Ga2AlN2P (space group Cm)
functional: WC
remark: doubtful: it includes the strain energy of another functional's geometry
formation energy: -0.6 eV/atom